{"formula": "LiIn3", "sg": "I4/mmm", "xc": "PBEsol", "V/N [Å^3/atom]": 22.5}
{"formula": "ScAlN2", "sg": "P4/mmm", "case": "(001) plane strained biaxially by +1.6%, remaining dimensions unchanged", "xc": "r2SCAN", "mean nearest-neighbour distance [Å]": 2.162, "shortest N–X distance (X in the first shell) [Å]": 2.162, "longest N–neighbour distance in the first coordination sphere [Å]": 2.191}
{"formula": "In3NAsSb", "sg": "P3m1", "case": "ε_[1-100] = -0.5%, uniaxial", "xc": "PBEsol", "V/N [Å^3/atom]": 25.4}
{"formula": "NiAg3", "sg": "P4/mmm", "xc": "PBEsol", "minimum optical phonon frequency ω_min at the Γ point (imaginary modes negative) [cm⁻¹]": 95.11, "300 K lattice-scattering resistivity in the basal plane [μΩ-cm]": 4.441, "phonon-limited electrical resistivity ρc at room temperature [μΩ-cm]": 4.075, "e-ph coupling constant": 0.131, "electronic mean free path at room temperature [nm]": 23.39}